Simulation summary

Sc2AgAl2 (P4/mbm, no. 127) / r2SCAN / interband contribution to ε2 at 0.5 eV 62 / interband contribution to ε2 at 0.75 eV 40 / interband contribution to ε2 at 1 eV 26 / interband contribution to ε2 at 1.25 eV 23 / interband contribution to ε2 at 1.5 eV 19 / interband contribution to ε2 at 2 eV 18
BaMg8Ag4 (I4/mmm, no. 139) / r2SCAN / interband contribution to ε2 at 0.5 eV 150 / interband contribution to ε2 at 0.75 eV 68 / interband contribution to ε2 at 1 eV 31 / interband contribution to ε2 at 1.25 eV 18 / interband contribution to ε2 at 1.5 eV 15 / interband contribution to ε2 at 2 eV 9.3
YAuZnIn (F-43m, no. 216) / r2SCAN / interband contribution to ε2 at 3 eV 10 / interband contribution to ε2 at 5 eV 6.0
BaAg4Al6 (P-6m2, no. 187) / r2SCAN / interband contribution to ε2 at 3 eV 16 / interband contribution to ε2 at 5 eV 3.3
PbMgOsO6 (P312) / r2SCAN / interband contribution to ε2 at 0.5 eV 5.9 / interband contribution to ε2 at 0.75 eV 11 / interband contribution to ε2 at 1 eV 16 / interband contribution to ε2 at 1.25 eV 13 / interband contribution to ε2 at 1.5 eV 9.7 / interband contribution to ε2 at 2 eV 5.9
ScNbAs2 (R3m) / r2SCAN / interband contribution to ε2 at 3 eV 18 / interband contribution to ε2 at 5 eV 11
Nb8Ir (I4/mmm, no. 139) / r2SCAN / interband contribution to ε2 at 3 eV 17 / interband contribution to ε2 at 5 eV 18
CaAgGa2 (Pnma, no. 62) / r2SCAN / interband contribution to ε2 at 3 eV 17 / interband contribution to ε2 at 5 eV 4.5
SrPd2Ag2Al (Cmmm, no. 65) / r2SCAN / interband contribution to ε2 at 3 eV 6.8 / interband contribution to ε2 at 5 eV 3.6
Ba4Zn (Pm-3m) / r2SCAN / interband contribution to ε2 at 3 eV 2.7 / interband contribution to ε2 at 5 eV 2.5
ordered Sr0.5Ca0.5 (P4/mmm, no. 123) / r2SCAN / interband contribution to ε2 at 3 eV 1.8 / interband contribution to ε2 at 5 eV 2.1
HfPS (Immm) / r2SCAN / interband contribution to ε2 at 0.5 eV 18 / interband contribution to ε2 at 0.75 eV 8.5 / interband contribution to ε2 at 1 eV 6.9 / interband contribution to ε2 at 1.25 eV 5.1 / interband contribution to ε2 at 1.5 eV 4.1 / interband contribution to ε2 at 2 eV 4.1
TbNiIn (P-62m, no. 189) / r2SCAN / interband contribution to ε2 at 0.5 eV 38 / interband contribution to ε2 at 0.75 eV 32 / interband contribution to ε2 at 1 eV 33 / interband contribution to ε2 at 1.25 eV 21 / interband contribution to ε2 at 1.5 eV 20 / interband contribution to ε2 at 2 eV 20
La3Zn2In (Cmmm, no. 65) / r2SCAN / interband contribution to ε2 at 0.5 eV 41 / interband contribution to ε2 at 0.75 eV 28 / interband contribution to ε2 at 1 eV 39 / interband contribution to ε2 at 1.25 eV 35 / interband contribution to ε2 at 1.5 eV 29 / interband contribution to ε2 at 2 eV 21
La2Pt3AuAl4 (P-4m2, no. 115) / r2SCAN / interband contribution to ε2 at 0.5 eV 81 / interband contribution to ε2 at 0.75 eV 50 / interband contribution to ε2 at 1 eV 31 / interband contribution to ε2 at 1.25 eV 25 / interband contribution to ε2 at 1.5 eV 23 / interband contribution to ε2 at 2 eV 12
VCuZnAl (P4mm) / r2SCAN / interband contribution to ε2 at 0.5 eV 26 / interband contribution to ε2 at 0.75 eV 22 / interband contribution to ε2 at 1 eV 32 / interband contribution to ε2 at 1.25 eV 37 / interband contribution to ε2 at 1.5 eV 38 / interband contribution to ε2 at 2 eV 27
HfTi (Cmcm) / r2SCAN / interband contribution to ε2 at 0.5 eV 40 / interband contribution to ε2 at 0.75 eV 41 / interband contribution to ε2 at 1 eV 41 / interband contribution to ε2 at 1.25 eV 36 / interband contribution to ε2 at 1.5 eV 35 / interband contribution to ε2 at 2 eV 27
Y3Ir7Zn2 (R-3m, no. 166) / r2SCAN / interband contribution to ε2 at 0.5 eV 91 / interband contribution to ε2 at 0.75 eV 56 / interband contribution to ε2 at 1 eV 54 / interband contribution to ε2 at 1.25 eV 45 / interband contribution to ε2 at 1.5 eV 43 / interband contribution to ε2 at 2 eV 27
TaRu6Ga5 (Cmmm) / r2SCAN / interband contribution to ε2 at 0.5 eV 54 / interband contribution to ε2 at 0.75 eV 25 / interband contribution to ε2 at 1 eV 15 / interband contribution to ε2 at 1.25 eV 9.7 / interband contribution to ε2 at 1.5 eV 8.8 / interband contribution to ε2 at 2 eV 11
inverse Heusler Fe2CoAl / r2SCAN / interband contribution to ε2 at 3 eV 15 / interband contribution to ε2 at 5 eV 5.8
YBi5 (Cmmm, no. 65) / r²SCAN+rVV10 / interband contribution to ε2 at 3 eV 13 / interband contribution to ε2 at 5 eV 6.1
LuCd2 (P6/mmm, no. 191) / r2SCAN / interband contribution to ε2 at 0.5 eV 18 / interband contribution to ε2 at 0.75 eV 11 / interband contribution to ε2 at 1 eV 16 / interband contribution to ε2 at 1.25 eV 22 / interband contribution to ε2 at 1.5 eV 20 / interband contribution to ε2 at 2 eV 11
CoNi4Zn5 (P4/mmm, no. 123) / r2SCAN / interband contribution to ε2 at 3 eV 8.0 / interband contribution to ε2 at 5 eV 7.1
Ta6NiRu (Pm-3, no. 200) / r2SCAN / interband contribution to ε2 at 0.5 eV 86 / interband contribution to ε2 at 0.75 eV 64 / interband contribution to ε2 at 1 eV 55 / interband contribution to ε2 at 1.25 eV 52 / interband contribution to ε2 at 1.5 eV 52 / interband contribution to ε2 at 2 eV 40
V3PtBe8 (P3m1) / r2SCAN / interband contribution to ε2 at 0.5 eV 61 / interband contribution to ε2 at 0.75 eV 46 / interband contribution to ε2 at 1 eV 37 / interband contribution to ε2 at 1.25 eV 28 / interband contribution to ε2 at 1.5 eV 27 / interband contribution to ε2 at 2 eV 23
RhPtSn (P63/mmc, no. 194) / r2SCAN / interband contribution to ε2 at 3 eV 11 / interband contribution to ε2 at 5 eV 9.1
La3PtIn (C2/m, no. 12) / r2SCAN / interband contribution to ε2 at 3 eV 9.1 / interband contribution to ε2 at 5 eV 7.0
MgAl11 (P6/mmm, no. 191) / r2SCAN / interband contribution to ε2 at 3 eV 4.8 / interband contribution to ε2 at 5 eV 1.1
La2Pd4GaP3 (P-4m2, no. 115) / r2SCAN / interband contribution to ε2 at 3 eV 10 / interband contribution to ε2 at 5 eV 7.5
ScZr4As5 (Immm, no. 71) / r2SCAN / interband contribution to ε2 at 3 eV 11 / interband contribution to ε2 at 5 eV 11
ordered BaIn3.5Ga0.5 (P-4m2, no. 115) / r2SCAN / interband contribution to ε2 at 3 eV 13 / interband contribution to ε2 at 5 eV 4.3
Mg6Ir11B6 (Pmmm, no. 47) / r2SCAN / interband contribution to ε2 at 0.5 eV 30 / interband contribution to ε2 at 0.75 eV 30 / interband contribution to ε2 at 1 eV 21 / interband contribution to ε2 at 1.25 eV 18 / interband contribution to ε2 at 1.5 eV 19 / interband contribution to ε2 at 2 eV 17